Calculated properties

We ran DFT-r2SCAN on Ca3Si4 (space group Immm) and found that its electrons per atom (filled shells, Si 3p) is 3.4 and its band centre from the Fermi level (filled shells, Si 3p) is -3.46 eV.
We ran DFT-r2SCAN on Nb2WMo2 (space group Cmcm, No. 63) and found that its electrons per atom (filled shells, Nb 4d) is 4.2, its band centre from the Fermi level (filled shells, Nb 4d) is -2.22 eV, its electrons per atom (filled shells, W 5d) is 4.9, its band centre from the Fermi level (filled shells, W 5d) is -2.28 eV, its electrons per atom (filled shells, Mo 4d) is 5.2 and its band centre from the Fermi level (filled shells, Mo 4d) is -2.24 eV.
We ran DFT-r2SCAN on La4Pt3Si (space group Pmm2, No. 25) and found that its electrons per atom (filled shells, La 5d) is 2.1, its band centre from the Fermi level (filled shells, La 5d) is -2.48 eV, its electrons per atom (filled shells, La 4f) is 0.2, its band centre from the Fermi level (filled shells, La 4f) is -2.15 eV, its electrons per atom (filled shells, Pt 5d) is 8.9 and its band centre from the Fermi level (filled shells, Pt 5d) is -3.43 eV.
When FrNpSe2 (space group P6_3/mmc, No. 194) is calculated with r2SCAN+rVV10, the electrons per atom (filled shells, Np 6d) is 1.9, the electrons per atom (filled shells, Np 5f) is 4.2, the band centre from the valence band top (filled shells, Np 5f) is -0.67 eV, the electrons per atom (filled shells, Se 4p) is 4.8 and the band centre from the valence band top (filled shells, Se 4p) is -2.80 eV.
When SrLaVO4 (space group Cc) is calculated with r2SCAN+U, the electrons per atom (filled shells, O 2p) is 5.0 and the band centre from the valence band top (filled shells, O 2p) is -3.93 eV.
When C6H20N3O8P (space group P21) is calculated with r2SCAN+rVV10, the electrons per atom (filled shells, O 2p) is 5.0, the band centre from the valence band top (filled shells, O 2p) is -2.89 eV, the electrons per atom (filled shells, N 2p) is 3.7 and the band centre from the valence band top (filled shells, N 2p) is -5.95 eV.
When Tl3LaO6 (space group P2_1/m, No. 11) is calculated with DFT-r2SCAN, the electrons per atom (filled shells, Tl 6s) is 0.8, the band centre from the valence band top (filled shells, Tl 6s) is -5.13 eV, the electrons per atom (filled shells, Tl 6p) is 0.7, the band centre from the valence band top (filled shells, Tl 6p) is -2.66 eV, the electrons per atom (filled shells, La 5d) is 1.2 and the band centre from the valence band top (filled shells, La 5d) is -2.11 eV.
We ran DFT-r2SCAN on La6CoRh2Pd (space group R3, No. 146) and found that its electrons per atom (filled shells, La 5d) is 2.1, its band centre from the Fermi level (filled shells, La 5d) is -1.91 eV, its electrons per atom (filled shells, La 4f) is 0.2, its band centre from the Fermi level (filled shells, La 4f) is -1.90 eV, its electrons per atom (filled shells, Co 3d) is 8.0 and its band centre from the Fermi level (filled shells, Co 3d) is -1.59 eV.
We ran DFT-r2SCAN on BaRhGa3 (space group Imma, No. 74) and found that its electrons per atom (filled shells, Ba 5p) is 5.9, its band centre from the Fermi level (filled shells, Ba 5p) is -13.91 eV, its electrons per atom (filled shells, Rh 4d) is 8.4, its band centre from the Fermi level (filled shells, Rh 4d) is -2.93 eV, its electrons per atom (filled shells, Ga 4s) is 1.2 and its band centre from the Fermi level (filled shells, Ga 4s) is -6.47 eV.
We ran DFT-r2SCAN on RhVO4 (space group Cmmm) and found that its electrons per atom (filled shells, Rh 4d) is 7.1, its band centre from the Fermi level (filled shells, Rh 4d) is -3.17 eV, its electrons per atom (filled shells, V 3d) is 2.9, its band centre from the Fermi level (filled shells, V 3d) is -4.27 eV, its electrons per atom (filled shells, O 2p) is 4.8 and its band centre from the Fermi level (filled shells, O 2p) is -4.54 eV.
We ran r2SCAN+U on MnScF7 (space group P21) and found that its electrons per atom (filled shells, Mn 3d) is 4.5, its band centre from the valence band top (filled shells, Mn 3d) is -3.84 eV, its electrons per atom (filled shells, Sc 3d) is 0.9, its band centre from the valence band top (filled shells, Sc 3d) is -3.23 eV, its electrons per atom (filled shells, F 2p) is 5.5 and its band centre from the valence band top (filled shells, F 2p) is -2.30 eV.
When LiGaAs2O7 (space group C2, No. 5) is calculated with DFT-r2SCAN, the electrons per atom (filled shells, Ga 4s) is 0.5, the band centre from the valence band top (filled shells, Ga 4s) is -6.57 eV, the electrons per atom (filled shells, Ga 4p) is 0.8, the band centre from the valence band top (filled shells, Ga 4p) is -4.34 eV, the electrons per atom (filled shells, As 4s) is 0.5 and the band centre from the valence band top (filled shells, As 4s) is -8.68 eV.
When PTeCl9 (space group Ima2, No. 46) is calculated with r2SCAN+rVV10, the electrons per atom (filled shells, P 3p) is 1.6, the band centre from the valence band top (filled shells, P 3p) is -7.69 eV, the electrons per atom (filled shells, Te 5s) is 1.9, the band centre from the valence band top (filled shells, Te 5s) is -10.90 eV, the electrons per atom (filled shells, Te 5p) is 2.6 and the electrons per atom (filled shells, Cl 3p) is 5.3.
We ran DFT-r2SCAN on Sc10Ga3As3 (space group P-62m, No. 189) and found that its electrons per atom (filled shells, Sc 3d) is 1.8, its band centre from the Fermi level (filled shells, Sc 3d) is -1.61 eV, its electrons per atom (filled shells, Ga 4s) is 1.3, its band centre from the Fermi level (filled shells, Ga 4s) is -6.34 eV, its electrons per atom (filled shells, Ga 4p) is 2.8 and its band centre from the Fermi level (filled shells, Ga 4p) is -1.68 eV.
We ran DFT-r2SCAN on Ca2Ni4AlGe3 (space group P-4m2, No. 115) and found that its electrons per atom (filled shells, Ni 3d) is 8.9, its band centre from the Fermi level (filled shells, Ni 3d) is -2.02 eV, its electrons per atom (filled shells, Al 3p) is 2.4, its band centre from the Fermi level (filled shells, Al 3p) is -3.40 eV, its electrons per atom (filled shells, Ge 4s) is 1.5 and its band centre from the Fermi level (filled shells, Ge 4s) is -9.04 eV.
We ran DFT-r2SCAN on Rb2Li2PuO6 (space group R-3m, No. 166) and found that its electrons per atom (filled shells, O 2p) is 4.7 and its band centre from the valence band top (filled shells, O 2p) is -1.79 eV.
When HfTi2NiPd3As4 (space group Pm, No. 6) is calculated with DFT-r2SCAN, the electrons per atom (filled shells, Pd 4d) is 9.1, the band centre from the Fermi level (filled shells, Pd 4d) is -3.98 eV, the electrons per atom (filled shells, As 4s) is 1.6, the band centre from the Fermi level (filled shells, As 4s) is -12.13 eV, the electrons per atom (filled shells, As 4p) is 3.8 and the band centre from the Fermi level (filled shells, As 4p) is -4.26 eV.
We ran r2SCAN+rVV10 on C11H8IN3O (space group P-1, No. 2) and found that its electrons per atom (filled shells, N 2p) is 3.4, its band centre from the valence band top (filled shells, N 2p) is -4.89 eV, its electrons per atom (filled shells, I 5p) is 4.9 and its band centre from the valence band top (filled shells, I 5p) is -1.82 eV.
We ran DFT-r2SCAN on BaTaF7 (space group Pa-3, No. 205) and found that its electrons per atom (filled shells, Ba 5p) is 6.0, its band centre from the valence band top (filled shells, Ba 5p) is -8.23 eV, its electrons per atom (filled shells, Ta 5d) is 2.0, its band centre from the valence band top (filled shells, Ta 5d) is -3.35 eV, its electrons per atom (filled shells, F 2p) is 5.6 and its band centre from the valence band top (filled shells, F 2p) is -1.60 eV.
We ran DFT-r2SCAN on BaRh2Cu (space group R3m, No. 160) and found that its electrons per atom (filled shells, Ba 5p) is 6.0, its band centre from the Fermi level (filled shells, Ba 5p) is -13.54 eV, its electrons per atom (filled shells, Rh 4d) is 8.4, its band centre from the Fermi level (filled shells, Rh 4d) is -2.42 eV, its electrons per atom (filled shells, Cu 3d) is 9.7 and its band centre from the Fermi level (filled shells, Cu 3d) is -2.73 eV.
When Fe3NiP2 (space group Pmc2_1, No. 26) is calculated with DFT-r2SCAN, the electrons per atom (filled shells, Fe 3d) is 6.9, the band centre from the Fermi level (filled shells, Fe 3d) is -2.34 eV, the electrons per atom (filled shells, Ni 3d) is 8.8, the band centre from the Fermi level (filled shells, Ni 3d) is -2.20 eV, the electrons per atom (filled shells, P 3p) is 3.7 and the band centre from the Fermi level (filled shells, P 3p) is -5.62 eV.
When Ca4MgAu5 (space group P4/mmm, No. 123) is calculated with DFT-r2SCAN, the electrons per atom (filled shells, Au 5d) is 9.8 and the band centre from the Fermi level (filled shells, Au 5d) is -4.77 eV.
We ran DFT-r2SCAN on Mg6ZnBi (space group Amm2, No. 38) and found that its electrons per atom (filled shells, Zn 3d) is 10, its band centre from the Fermi level (filled shells, Zn 3d) is -7.50 eV, its electrons per atom (filled shells, Bi 6s) is 1.9, its band centre from the Fermi level (filled shells, Bi 6s) is -11.49 eV, its electrons per atom (filled shells, Bi 6p) is 4.6 and its band centre from the Fermi level (filled shells, Bi 6p) is -3.35 eV.
We ran DFT-r2SCAN on Pd5ZnAl2 (space group I4/mmm, No. 139) and found that its electrons per atom (filled shells, Pd 4d) is 9.4, its band centre from the Fermi level (filled shells, Pd 4d) is -3.35 eV, its electrons per atom (filled shells, Zn 3d) is 10, its band centre from the Fermi level (filled shells, Zn 3d) is -7.26 eV, its electrons per atom (filled shells, Al 3p) is 2.2 and its band centre from the Fermi level (filled shells, Al 3p) is -4.43 eV.